Simulation summary

Formula; Space group; Case; Functional; Remark; Result
clean ruthenium (0001) surface; -; "(1-ethyl-1,4-cyclohexadiene)(ethylbenzene)ruthenium adsorbed on a full inhibitor layer of butanal (bound by butanal → C4H7O* + ½ H2; 3.8 per nm²), 1.57 nm² surface unit cell"; r2SCAN+rVV10; -; "d_min(H_molecule–H_inhibitor) 2.17 Å; z(Ru, precursor) − z(top heavy atom, undisturbed layer) 2.7 Å; adsorbate net charge from Bader analysis 0.02 e"
H2* dissociation into 2 H* on the Co/Si-terminated CoSi2(110) surface; -; -; harmonic transition-state theory on r2SCAN+rVV10//rev-vdW-DF2; the same calculation in rev-vdW-DF2 missed its lab check on barriers; "log10 of the forward rate coefficient in s⁻¹ at 200 °C 12.2; log10 of the forward rate coefficient in s⁻¹ at 300 °C 12.5; log10 of the forward rate coefficient in s⁻¹ at 400 °C 12.7; log10(k_rev/s⁻¹) at 300 °C, per site at unit coverages 10.1; log10 of the reactive sticking coefficient at 300 °C 0.0"
gaseous MoO2Cl(OEt); -; name: chloro(ethoxo)dioxomolybdenum; ωB97M-V//ωB97X-D3(BJ); "not checked against measurements; the ion is at best metastable"; IE_ad 10.43 eV
Si–O bond scission in Si(CH3)2(OH)-OSiH3, a molecular model of low-k organosilicate glass, via acidic hydrolysis with H3O⁺ in water; -; associative attack at 1 molar etchant, with 3 more water molecules included explicitly; r2SCAN-D4/SMD//B3LYP-D4; "this method missed its lab check; probably too high, as the hydronium must stay beside the bond"; "largest free energy barrier at 25 °C measured from the reactants or any preceding minimum 100.5 kJ/mol; per-bond log10 TST rate (rate in s⁻¹) for 1 M etchant at T = 25 °C -4.8"
clean α-Al2O3(0001) surface; -; "surface Al atom (bonded to 3 O, and to F of the adsorbate; 0.4 Å above the adsorbate-free surface's top heavy atom) beside intact adsorbed SiF4, adsorbed at a surface density of 0.73 × 10¹⁴ per cm²"; r2SCAN ΔSCF on r2SCAN+rVV10 geometries; "its lab check passed, but had no case like this; partly dissociated, with a bond stretched by over 18%; a bond of the surface opens"; "binding energy offset of the aluminum 2p3/2 photoemission peak from the substrate's own peak 0.79 eV; initial-state contribution to the Al 2p3/2 core-level shift relative to the substrate peak 0.21 eV; ΔBE_final(Al 2p3/2) vs. substrate peak 0.58 eV"
diamond-cubic Ge; Fd-3m; vacancy of Ge, net spin 0 μB at charge 0 and 1 μB at charge -1; r2SCAN; "the spin is unsure; the carrier changes its orbital on the way; depends on the cell's size; such barriers missed their lab check, and real ones can be far lower"; "Marcus barrier height for electron trapping at the defect with charge 0 1.16 eV; Marcus-theory energy barrier to hole capture, initial charge -1 0.25 eV"
amorphous Ga2O3 (a-Ga2O3); -; "O atom (bonded to 3 Ga; 3.66 Å from the defect) at an O vacancy holding one H (charge +1; as H on metal; the missing O was bonded to 3 Ga; nearest metals Ga at 1.8 Å, Ga at 1.9 Å, Ga at 2.4 Å, Ga at 3.3 Å and Ga at 3.6 Å)"; r2SCAN; "such values missed their lab check; a learned potential made the glass"; "¹⁷O NMR quadrupolar coupling parameter C_Q 3.88 MHz; quadrupolar asymmetry 0.08"
wz-AlN:Zn,Sn with 8.33% Zn and 8.33% Sn as percentages of all cation sites; -; unstressed, disorder represented by a single Al40Zn4Sn4N48 quasirandom cell; r2SCAN+rVV10; -; "cell volume normalised by the number of cation sites 21.67 Å³; lattice constant ratio (c/a) 1.604; mean u parameter 0.3816"
fluorine-covered silicon (111) surface; -; "reaction H2(g) + F* → H* + HF(g) (exchange with a surface group; the two bonds swap partners) at a surface Si atom, surface cell area 1.15 nm²"; rev-vdW-DF2//r2SCAN+rVV10; not checked against measurements; "adsorption energy before reaction (negative if bound) -0.04 eV; energy of the separated products relative to the separated reactants 0.88 eV; energy of reaction from isolated reactants to adsorbed products, before any product desorbs 0.70 eV; product desorption energy 0.17 eV"
freestanding (110)-oriented monoclinic HfO2 (P21/c) thin film with a thickness of 8 cation layers; -; adsorbate density 1 H2O/38 Å² on each face; one-shot HSE06 on r2SCAN+rVV10 orbitals and geometries; the same calculation in r2SCAN+rVV10 missed its lab check; "surface formation energy (mean of both faces, relative to the crystal and free H2O at 0 K) 0.7 J m-2; adsorption energy per H2O relative to the bare film (negative if favorable) -1.832 eV"
amorphous SiO2 with 4.1 OH per nm²; -; "reaction O-H* + MoO2Br2 → O-MoO2Br* + HBr at a full inhibitor layer of bis(dimethylamino)dimethylsilane (bound by SiMe2(NMe2)2 + H* → SiC4H12N* + C2H7N; 2.1 per nm²), 1.45 nm² cell"; rev-vdW-DF2//r2SCAN+rVV10; "not checked against measurements; one patch of a glass that a learned potential made; the slab has a lower form"; "reaction energy with the products still adsorbed, referenced to the separated reactants 0.09 eV; reaction energy between isolated reactants and isolated products 0.06 eV"
amorphous Si3N4 substrate covered with NH2 at 4.3 per nm² and NH at 4.3 per nm²; -; etch step (*N)2(*NH)SiF + HF(g) + H2O(g) → (*N)(*NH)SiF2 + *NH + H2O(g) (HF breaking the Si-N back bond (to *N), with H2O as the proton's relay), 1.16 nm² slab cell, reaction at the Si with starting bonds of 1.61 Å to F and 1.70, 1.78 and 1.82 Å to N, of which the 1.78 Å one is cleaved; HSE06-D3(BJ)//r2SCAN+rVV10; "not checked against measurements; one patch of a glass that a learned potential made; one site of one small amorphous model; the surface is metastable, as it has a lower form"; "coadsorption energy E_coads of both reactant molecules (negative = bound) -1.30 eV; energy of reaction for the most favourable site examined, with reactants and products at infinite separation -2.11 eV"